{"formula": "ordered Mg0.125Zn0.875Se0.25Te0.75", "sg": "P1", "case": "neutral Se-on-Te antisite (site 5 of 6), 32-atom cell", "xc": "hybrid DFT (HSE06)", "mean outward relaxation of the nearest neighbours around the defect [angstrom]": -0.146, "largest atomic shift in the host crystal [angstrom]": 0.155}
{"formula": "Ag2BS4Sb", "sg": "Pmn21", "case": "neutral S-on-Sb antisite, 32-atom cell", "xc": "DFT (r2SCAN)", "mean outward relaxation of the nearest neighbours around the defect [angstrom]": 0.123, "largest atomic shift in the host crystal [angstrom]": 1.252}
{"formula": "PPdSc", "sg": "P31m", "case": "neutral missing P atom (next to 6 Pd and 3 Sc), 27-atom cell", "xc": "DFT (r2SCAN)", "mean outward relaxation of the nearest neighbours around the defect [angstrom]": -0.068, "largest atomic shift in the host crystal [angstrom]": 0.113}
{"formula": "GeHfMo", "sg": "P31m", "case": "neutral missing Ge atom (next to 6 Hf and 3 Mo), 27-atom cell", "xc": "DFT (r2SCAN)", "mean outward relaxation of the nearest neighbours around the defect [angstrom]": 0.004, "largest atomic shift in the host crystal [angstrom]": 0.100}
{"formula": "MoN4TiV2", "sg": "P3m1", "case": "neutral Ti-on-vanadium antisite (site 2 of 2), 32-atom cell", "xc": "DFT (r2SCAN)", "mean outward relaxation of the nearest neighbours around the defect [angstrom]": 0.022, "largest atomic shift in the host crystal [angstrom]": 0.026}
{"formula": "MoO3", "sg": "P1", "case": "neutral missing O atom (site 9 of 12), 32-atom cell", "xc": "DFT (r2SCAN)", "mean outward relaxation of the nearest neighbours around the defect [angstrom]": -0.009, "largest atomic shift in the host crystal [angstrom]": 0.578}
{"formula": "Ag2AsSe4Sn", "sg": "P1", "case": "neutral missing Ag atom (site 1 of 2), 32-atom cell", "xc": "DFT (r2SCAN)", "mean outward relaxation of the nearest neighbours around the defect [angstrom]": 0.021, "largest atomic shift in the host crystal [angstrom]": 0.606}
{"formula": "Rh5Sn7", "sg": "I4mm", "case": "neutral missing Rh atom (10-fold site), 36-atom cell", "xc": "DFT (r2SCAN)", "mean outward relaxation of the nearest neighbours around the defect [angstrom]": -0.014, "largest atomic shift in the host crystal [angstrom]": 0.073}
{"formula": "Si3Y4", "sg": "I-43d", "case": "neutral missing Y atom, 28-atom cell", "xc": "DFT (r2SCAN)", "mean outward relaxation of the nearest neighbours around the defect [angstrom]": -0.047, "largest atomic shift in the host crystal [angstrom]": 0.409}
{"formula": "Nb3W5", "sg": "Im-3m", "case": "neutral missing Nb atom, 32-atom cell", "xc": "DFT (r2SCAN)", "mean outward relaxation of the nearest neighbours around the defect [angstrom]": -0.055, "largest atomic shift in the host crystal [angstrom]": 0.056}
{"formula": "CoRhV6", "sg": "Pm-3", "case": "neutral missing Rh atom, 32-atom cell", "xc": "DFT (r2SCAN)", "mean outward relaxation of the nearest neighbours around the defect [angstrom]": -0.020, "largest atomic shift in the host crystal [angstrom]": 0.021}
{"formula": "Ag2Si2Sr", "sg": "I4/mmm", "case": "neutral missing Sr atom, 25-atom cell", "xc": "DFT (r2SCAN)", "mean outward relaxation of the nearest neighbours around the defect [angstrom]": -0.025, "largest atomic shift in the host crystal [angstrom]": 0.045}
{"formula": "CuNb3", "sg": "P4/nmm", "case": "neutral Cu-on-Nb antisite (next to 1 Cu and 13 Nb), 32-atom cell", "xc": "DFT (r2SCAN)", "mean outward relaxation of the nearest neighbours around the defect [angstrom]": -0.006, "largest atomic shift in the host crystal [angstrom]": 0.049}
{"formula": "Ge3SSeTe", "sg": "P1", "case": "neutral missing S atom (site 1 of 2), 36-atom cell", "xc": "hybrid DFT (HSE06)", "mean outward relaxation of the nearest neighbours around the defect [angstrom]": -0.101, "largest atomic shift in the host crystal [angstrom]": 0.736}
{"formula": "ordered In0.5Al0.5As0.625Sb0.375", "sg": "Cm", "case": "neutral Al-on-As antisite (site 3 of 5), 32-atom cell", "xc": "DFT (r2SCAN)", "mean outward relaxation of the nearest neighbours around the defect [angstrom]": 0.017, "largest atomic shift in the host crystal [angstrom]": 0.183}
{"formula": "Ag2SnTe3", "sg": "Cc", "case": "neutral missing Ag atom (site 1 of 2), 36-atom cell", "xc": "DFT (PBEsol)", "mean outward relaxation of the nearest neighbours around the defect [angstrom]": -0.252, "largest atomic shift in the host crystal [angstrom]": 0.324}
{"formula": "ordered TiPtS1.5Se2.5", "sg": "Pm", "case": "neutral missing S atom (site 2 of 3), 24-atom cell", "xc": "r²SCAN+D3(BJ)", "mean outward relaxation of the nearest neighbours around the defect [angstrom]": 0.049, "largest atomic shift in the host crystal [angstrom]": 0.085}
{"formula": "MgPdZr", "sg": "P31m", "case": "neutral missing Pd atom (6-fold site), 27-atom cell", "xc": "DFT (r2SCAN)", "mean outward relaxation of the nearest neighbours around the defect [angstrom]": -0.230, "largest atomic shift in the host crystal [angstrom]": 0.317}
{"formula": "AuPd2SbSn", "sg": "P3m1", "case": "neutral missing Sb atom, 30-atom cell", "xc": "DFT (r2SCAN)", "mean outward relaxation of the nearest neighbours around the defect [angstrom]": 0.011, "largest atomic shift in the host crystal [angstrom]": 0.408}
{"formula": "P4Ru6Sc", "sg": "P-6m2", "case": "neutral Ru-on-P antisite (6-fold site), 33-atom cell", "xc": "DFT (r2SCAN)", "mean outward relaxation of the nearest neighbours around the defect [angstrom]": 0.047, "largest atomic shift in the host crystal [angstrom]": 0.091}
{"formula": "AuBaLaTe3", "sg": "P21/m", "case": "neutral missing Te atom (next to 2 Ba and 3 La), 24-atom cell", "xc": "DFT (PBEsol)", "mean outward relaxation of the nearest neighbours around the defect [angstrom]": 0.045, "largest atomic shift in the host crystal [angstrom]": 0.093}
{"formula": "Al2Co5Ir", "sg": "Amm2", "case": "neutral Al-on-Ir antisite, 32-atom cell", "xc": "DFT (r2SCAN)", "mean outward relaxation of the nearest neighbours around the defect [angstrom]": -0.017, "largest atomic shift in the host crystal [angstrom]": 0.114}
{"formula": "Co2Ni7Sc3", "sg": "C2/m", "case": "neutral Ni-on-Sc antisite (16-fold site), 36-atom cell", "xc": "DFT (PBEsol)", "mean outward relaxation of the nearest neighbours around the defect [angstrom]": -0.055, "largest atomic shift in the host crystal [angstrom]": 0.222}
{"formula": "AlFeGa", "sg": "I4mm", "case": "neutral Fe-on-Ga antisite, 27-atom cell", "xc": "DFT (r2SCAN)", "mean outward relaxation of the nearest neighbours around the defect [angstrom]": -0.017, "largest atomic shift in the host crystal [angstrom]": 0.102}